First-principles data

LAK gives Ti2TlC MAX phase (r2SCAN-relaxed structure) a ballistic conductance per unit area across the (0001) plane of 0.157 ×10¹⁵ S/m², a ballistic conductance per unit area across the (10-10) plane of 0.444 ×10¹⁵ S/m², a ballistic conductance per unit area across the (11-20) plane of 0.425 ×10¹⁵ S/m² and a ballistic conductance per unit area across the (10-11) plane of 0.438 ×10¹⁵ S/m².

r2SCAN predicts that ZrMoGe (Pnma, orthorhombic) (relaxed using the r2SCAN functional, b the shortest axis and c the longest) has a ballistic conductance per unit area across the (001) plane of 0.349 ×10¹⁵ S/m², a ballistic conductance per unit area across the (100) plane of 0.382 ×10¹⁵ S/m², a ballistic conductance per unit area across the (010) plane of 0.286 ×10¹⁵ S/m², a ballistic conductance per unit area across the (110) plane of 0.302 ×10¹⁵ S/m², a ballistic conductance per unit area across the (101) plane of 0.362 ×10¹⁵ S/m² and a ballistic conductance per unit area across the (011) plane of 0.290 ×10¹⁵ S/m².

r2SCAN predicts that Lu3Ir3Ga8 (Immm, orthorhombic) (relaxed using the r2SCAN functional, a the shortest axis and c the longest) has a ballistic conductance per unit area across the (001) plane of 0.249 ×10¹⁵ S/m², a ballistic conductance per unit area across the (100) plane of 0.407 ×10¹⁵ S/m², a ballistic conductance per unit area across the (010) plane of 0.357 ×10¹⁵ S/m², a ballistic conductance per unit area across the (110) plane of 0.403 ×10¹⁵ S/m², a ballistic conductance per unit area across the (101) plane of 0.396 ×10¹⁵ S/m² and a ballistic conductance per unit area across the (011) plane of 0.341 ×10¹⁵ S/m².

r2SCAN predicts that CsK2 (P63/mmc) (r2SCAN structure) has a ballistic conductance per unit area across the (0001) plane of 0.203 ×10¹⁵ S/m², a ballistic conductance per unit area across the (10-10) plane of 0.195 ×10¹⁵ S/m², a ballistic conductance per unit area across the (11-20) plane of 0.194 ×10¹⁵ S/m² and a ballistic conductance per unit area across the (10-11) plane of 0.205 ×10¹⁵ S/m².

LAK predicts that D011 Al3Ni (relaxed using the r2SCAN functional, c the shortest axis and b the longest) has a ballistic conductance per unit area across the (001) plane of 0.475 ×10¹⁵ S/m², a ballistic conductance per unit area across the (100) plane of 0.426 ×10¹⁵ S/m², a ballistic conductance per unit area across the (010) plane of 0.537 ×10¹⁵ S/m², a ballistic conductance per unit area across the (110) plane of 0.492 ×10¹⁵ S/m², a ballistic conductance per unit area across the (101) plane of 0.458 ×10¹⁵ S/m² and a ballistic conductance per unit area across the (011) plane of 0.488 ×10¹⁵ S/m².

HSE06 gives Lu2Ni2In (Cmmm, orthorhombic) (relaxed using the r2SCAN functional, c the shortest axis and b the longest) a ballistic conductance per unit area across the (111) plane of 0.677 ×10¹⁵ S/m².

r2SCAN+SOC gives Mg2Ni3Si Laves phase (remark: not checked against measurements) a ballistic conductance per unit area across the (0001) plane of 0.664 ×10¹⁵ S/m², a ballistic conductance per unit area across the (10-10) plane of 0.338 ×10¹⁵ S/m², a ballistic conductance per unit area across the (11-20) plane of 0.331 ×10¹⁵ S/m², a ballistic conductance per unit area across the (10-11) plane of 0.355 ×10¹⁵ S/m² and an average Sharvin conductance per unit area over all plane orientations of 0.453 ×10¹⁵ S/m².

r2SCAN predicts that Sc2Ni (Fd-3m, cubic) (r2SCAN-relaxed structure) has a ballistic conductance per unit area across the (001) plane of 0.195 ×10¹⁵ S/m², a ballistic conductance per unit area across the (110) plane of 0.203 ×10¹⁵ S/m² and a ballistic conductance per unit area across the (111) plane of 0.202 ×10¹⁵ S/m².

r2SCAN gives YAlSi (Cmcm, orthorhombic) (DFT-r2SCAN optimised structure, a_0 < c_0 < b_0) a ballistic conductance per unit area across the (001) plane of 0.370 ×10¹⁵ S/m², a ballistic conductance per unit area across the (100) plane of 0.501 ×10¹⁵ S/m², a ballistic conductance per unit area across the (010) plane of 0.262 ×10¹⁵ S/m², a ballistic conductance per unit area across the (110) plane of 0.476 ×10¹⁵ S/m², a ballistic conductance per unit area across the (101) plane of 0.451 ×10¹⁵ S/m² and a ballistic conductance per unit area across the (011) plane of 0.357 ×10¹⁵ S/m².

r2SCAN gives YPtSn (Pnma, orthorhombic) (relaxed using the r2SCAN functional, b the shortest axis and c the longest) a ballistic conductance per unit area across the (001) plane of 0.326 ×10¹⁵ S/m², a ballistic conductance per unit area across the (100) plane of 0.336 ×10¹⁵ S/m², a ballistic conductance per unit area across the (010) plane of 0.516 ×10¹⁵ S/m², a ballistic conductance per unit area across the (110) plane of 0.465 ×10¹⁵ S/m², a ballistic conductance per unit area across the (101) plane of 0.333 ×10¹⁵ S/m² and a ballistic conductance per unit area across the (011) plane of 0.485 ×10¹⁵ S/m².

HSE06 predicts that FeB-type titanium monosilicide (remark: not checked against measurements) has a ballistic conductance per unit area across the (111) plane of 0.220 ×10¹⁵ S/m² and an average Sharvin conductance per unit area over all plane orientations of 0.216 ×10¹⁵ S/m².

LAK predicts that ZrRhGe (Pnma) (r2SCAN structure, axes b < a < c) has a ballistic conductance per unit area across the (111) plane of 0.447 ×10¹⁵ S/m².

PBEsol predicts that Ti3Rh5 (Pbam, orthorhombic) (relaxed using the r2SCAN functional, c the shortest axis and b the longest) has a ballistic conductance per unit area across the (001) plane of 0.418 ×10¹⁵ S/m², a ballistic conductance per unit area across the (100) plane of 0.367 ×10¹⁵ S/m², a ballistic conductance per unit area across the (010) plane of 0.450 ×10¹⁵ S/m², a ballistic conductance per unit area across the (110) plane of 0.384 ×10¹⁵ S/m², a ballistic conductance per unit area across the (101) plane of 0.387 ×10¹⁵ S/m² and a ballistic conductance per unit area across the (011) plane of 0.417 ×10¹⁵ S/m².

r2SCAN+SOC predicts that NaSnS2 (R-3m) (r2SCAN structure) (remark: the lattice has imaginary phonons at 295 K in one or more functionals) has a ballistic conductance per unit area across the (0001) plane of 0.255 ×10¹⁵ S/m², a ballistic conductance per unit area across the (10-10) plane of 0.416 ×10¹⁵ S/m², a ballistic conductance per unit area across the (11-20) plane of 0.419 ×10¹⁵ S/m² and a ballistic conductance per unit area across the (10-11) plane of 0.409 ×10¹⁵ S/m².

PBEsol predicts that CaPtSn (Pnma, orthorhombic) (relaxed using the r2SCAN functional, b the shortest axis and c the longest) has a ballistic conductance per unit area across the (111) plane of 0.396 ×10¹⁵ S/m².

r2SCAN predicts that niobium tin carbide MAX phase (P63/mmc, hexagonal) (remark: not checked against measurements) has a ballistic conductance per unit area across the (0001) plane of 0.462 ×10¹⁵ S/m², a ballistic conductance per unit area across the (10-10) plane of 0.721 ×10¹⁵ S/m², a ballistic conductance per unit area across the (11-20) plane of 0.709 ×10¹⁵ S/m², a ballistic conductance per unit area across the (10-11) plane of 0.714 ×10¹⁵ S/m² and an average Sharvin conductance per unit area over all plane orientations of 0.650 ×10¹⁵ S/m².